Computed values

At the DFT-r2SCAN level, a (100)-cut slab of PdNiP (about 14 Å thick (on the ordered crystal's own axes), with Mn for the outermost Ni) shows a calculated band gap Eg of 0.00 eV.
At the optB86b-vdW level, Rh₈Sn (I4/mmm) shows a calculated band gap Eg of 0.00 eV.